ScZrNi2 (Fm-3m), (110) surface, 6.7 Å film
functional: GGA-PBEsol
surface energy: 1.57 J m-2

Ga₂Al₃Sb₅ (100) (I4̄m2, no. 119), 4.3-Å-thick slab
functional: r2SCAN meta-GGA
surface energy: 0.51 J m-2

Sc₂SiS (112̄0) (R3̄m, no. 166), 7.4-Å-thick slab
functional: PET-OMat-S (machine-learned potential)
surface energy: 1.20 J m-2

SrMg2AuGa (I4mm), (100) surface, 8.9 Å film
functional: r2SCAN meta-GGA
surface energy: 0.89 J m-2

NbTi₅C₆ (010) (C2/m, no. 12), 13.8-Å-thick slab
functional: PET-OMat-S (machine-learned potential)
surface energy: 3.31 J m-2

Sc₂Ni₂Si (010) (C2/c, no. 15), 7.5-Å-thick slab
functional: r2SCAN meta-GGA
surface energy: 1.79 J m-2

Pd₈AuIn₂ (001) (Immm, no. 71), 12.0-Å-thick slab
functional: GGA-PBEsol
surface energy: 1.64 J m-2

Ag₃Zn₃Ga₂ (010) (C2/m, no. 12), 5.1-Å-thick slab
functional: PET-OMAD-S (machine-learned potential)
surface energy: 0.98 J m-2